formula & space group & system & method & remark & result \\
\hline
bixbyite Y2O3 & - & Ni incorporated on the Y sublattice, on the Y site with 6 O neighbours at a mean 2.28 Å, net spin 2 μB at charge -1 and 1 μB at charge -2, in a metastable form at charge -1 & r²SCAN + one-dimensional multiphonon theory with HSE06 coupling & one vibration describes it poorly; such values missed their lab check badly, and real capture can be far faster & electron capture cross-section σn at 300 K via direct multiphonon emission, defect charge q = -1 before capture 2.1e-18 cm² \\
HfZrO4 & Pc & Sb incorporated on the Hf sublattice, net spin 1 μB at charge 0 and 0 μB at charge -1 & r²SCAN + one-dimensional multiphonon theory with HSE06 coupling & one charge is never the lowest (negative U); such values missed their lab check badly, and real capture can be far faster & electron capture cross-section σn at 300 K via direct multiphonon emission, defect charge q = 0 before capture 2.5e-19 cm² \\
4H-SiC & - & pair made of Sc incorporated on the Si sublattice and vanadium incorporated on the Si sublattice, on the quasi-cubic site of Si and the quasi-cubic site of Si, net spin 0 μB at charge 0 and 1 μB at charge -1, in a metastable form at charge 0 & HISS + one-dimensional multiphonon theory with HSE06 coupling & other routes probably dominate; such values missed their lab check badly, and real capture can be far faster & electron capture cross-section σn at 300 K via direct multiphonon emission, defect charge q = 0 before capture 9.6e-24 cm²; hole trapping cross-section at 300 K, direct multiphonon mechanism, trap charge -1 before capture 6.3e-20 cm² \\
zinc-blende ZnSe & F-43m & vacancy of Zn, net spin 1 μB at charge +1 and 0 μB at charge 0 & DD-r²SCAN + one-dimensional multiphonon theory with HSE06 coupling & the same atoms are lower as another defect; from an extrapolated curve; near or past the s-wave limit, so it only shows fast capture; such values missed their lab check badly, and real capture can be far faster & hole trapping cross-section at 300 K, direct multiphonon mechanism, trap charge 0 before capture 1.4e-13 cm² \\
tetragonal SrTiO3 & I4/mcm & Ag on Ti's site, net spin 1 μB at charge 0 and 2 μB at charge -1 & DD-r²SCAN + one-dimensional multiphonon theory with HSE06 coupling & one charge is never the lowest (negative U); depends on the cell's size; may include a distortion of the host itself; depends on where the coupling is taken; such values missed their lab check badly, and real capture can be far faster & electron capture cross-section σn at 300 K via direct multiphonon emission, defect charge q = 0 before capture 6.9e-21 cm² \\
InGaZnO4 & P2/m & pair made of Li incorporated on the Zn sublattice and F in an interstitial position, with its cations ordered, net spin 1 μB at charge -1 and 0 μB at charge -2 & r²SCAN + one-dimensional multiphonon theory with HSE06 coupling & the pair isn't bound at some charges; such values missed their lab check badly, and real capture can be far faster & electron capture cross-section σn at 300 K via direct multiphonon emission, defect charge q = -1 before capture 3.9e-17 cm² \\
monoclinic HfO2 & P21/c & Nb on Hf's site next to interstitial H, net spin 1 μB at charge +1 and 0 μB at charge 0, in a metastable form at charge +1 & r²SCAN + one-dimensional multiphonon theory with HSE06 coupling & a lower electronic state was found; one vibration describes it poorly; such values missed their lab check badly, and real capture can be far faster & electron capture cross-section σn at 300 K via direct multiphonon emission, defect charge q = +1 before capture 3.1e-15 cm² \\
β-Ga2O3 & C2/m & pair made of S incorporated on the O sublattice and a Ga vacancy, on the Ga site with 4 O neighbours at a mean 1.84 Å and the O site with 3 Ga neighbours at a mean 1.87 Å, net spin 0 μB at charge +1 and 1 μB at charge 0 & r²SCAN + one-dimensional multiphonon theory with HSE06 coupling & one charge is never the lowest (negative U); the same atoms are lower as another defect; it has rearranged away from the named sites; from an extrapolated curve; other routes probably dominate; such values missed their lab check badly, and real capture can be far faster & electron capture cross-section σn at 300 K via direct multiphonon emission, defect charge q = +1 before capture 1.5e-24 cm² \\
β-Si3N4 & P63/m & Hf on Si's site next to interstitial O, net spin 1 μB at charge -1 and 0 μB at charge -2, in a metastable form at charge -2 & r²SCAN + one-dimensional multiphonon theory with HSE06 coupling & one charge is never the lowest (negative U); such values missed their lab check badly, and real capture can be far faster & electron capture cross-section σn at 300 K via direct multiphonon emission, defect charge q = -1 before capture 3.2e-23 cm² \\
wurtzite GaN & - & pair made of Fe incorporated on the Ga sublattice and F in an interstitial position, net spin 4 μB at charge 0 and 5 μB at charge -1 & DD-r²SCAN + one-dimensional multiphonon theory with HSE06 coupling & the same atoms are lower as another defect; other routes probably dominate; such values missed their lab check badly, and real capture can be far faster & electron capture cross-section σn at 300 K via direct multiphonon emission, defect charge q = 0 before capture 2.6e-24 cm² \\
monoclinic ZrO2 & P21/c & As on Zr's site, net spin 1 μB at charge 0 and 0 μB at charge -1 & HISS + one-dimensional multiphonon theory with HSE06 coupling & one charge is never the lowest (negative U); depends on where the coupling is taken; such values missed their lab check badly, and real capture can be far faster & electron capture cross-section σn at 300 K via direct multiphonon emission, defect charge q = 0 before capture 2.1e-24 cm² \\
rutile TiO2 & P42/mnm & Y on Ti's site, net spin 1 μB at charge 0 and 0 μB at charge -1 & HISS + one-dimensional multiphonon theory with HSE06 coupling & depends on the cell's size; other routes probably dominate; such values missed their lab check badly, and real capture can be far faster & electron capture cross-section σn at 300 K via direct multiphonon emission, defect charge q = 0 before capture 1.6e-23 cm² \\
cubic BAs & F-43m & Ni on B's site, net spin 2 μB at charge -1 and 1 μB at charge -2 & HSE06 + one-dimensional multiphonon theory & the carrier changes its orbital on the way; from an extrapolated curve; such values missed their lab check badly, and real capture can be far faster & electron capture cross-section σn at 300 K via direct multiphonon emission, defect charge q = -1 before capture 4.1e-17 cm²; electron capture cross-section σn at 150 K via direct multiphonon emission, defect charge q = -1 before capture 1.2e-17 cm²; electron capture cross-section σn at 450 K via direct multiphonon emission, defect charge q = -1 before capture 6.4e-17 cm²; electron trapping coefficient at 300 K via direct multiphonon emission, trap charge state -1 prior to capture 8.1e-10 cm³/s; thermal activation energy of σn near 300 K, electron capture at q = -1 0.03 eV \\
zinc blende ZnS & - & Ge incorporated on the Zn sublattice, net spin 1 μB at charge +1 and 0 μB at charge 0 & HSE06 + one-dimensional multiphonon theory & other routes probably dominate; such values missed their lab check badly, and real capture can be far faster & hole trapping cross-section at 300 K, direct multiphonon mechanism, trap charge 0 before capture 1.4e-24 cm²; hole trapping cross-section at 450 K, direct multiphonon mechanism, trap charge 0 before capture 5.2e-23 cm²; Cp (300 K, direct multiphonon capture, defect charge q = 0 before capture) 1.6e-17 cm³/s \\
CuAu-I ordered InGaAs2 & P-4m2 & Cr incorporated on the Ga sublattice, net spin 3 μB at charge 0 and 4 μB at charge -1 & HSE06 + one-dimensional multiphonon theory & from an extrapolated curve; other routes probably dominate; such values missed their lab check badly, and real capture can be far faster & hole trapping cross-section at 300 K, direct multiphonon mechanism, trap charge -1 before capture 7e-15 cm²; hole trapping cross-section at 150 K, direct multiphonon mechanism, trap charge -1 before capture 1.3e-15 cm²; hole trapping cross-section at 450 K, direct multiphonon mechanism, trap charge -1 before capture 1.4e-14 cm²; Cp (300 K, direct multiphonon capture, defect charge q = -1 before capture) 1.2e-07 cm³/s; Ea(σp) near 300 K, q = -1 before capture 0.05 eV \\
alpha-quartz SiO2 & - & F in an interstitial position, net spin 1 μB at charge 0 and 0 μB at charge -1 & r²SCAN + one-dimensional multiphonon theory with HSE06 coupling & from an extrapolated curve; near or past the s-wave limit, so it only shows fast capture; depends on where the coupling is taken; such values missed their lab check badly, and real capture can be far faster & hole trapping cross-section at 300 K, direct multiphonon mechanism, trap charge -1 before capture 3e-13 cm² \\